## I adsorbed on clean Cu(111), coverage 6.1 nm⁻², removal of one surface atom as CuI(g), 0.66 nm² supercell
rev-vdW-DF2//r2SCAN+rVV10 results
remark: not checked against measurements; an upper bound
minimum removal energy over the sites sampled, any ligands coming from the surface: 4.00 eV

## initially bare Si(100), with buckled dimers (p(2×2)), after adsorbing 13.5 Br per nm², removal of one surface atom as SiBr2(g), 1.18 nm² cell
r2SCAN+rVV10 results
remark: not checked against measurements; a rebuilt layer, which a real surface needn't reach; an upper bound
minimum removal energy over the sites sampled, any ligands coming from the surface: 1.76 eV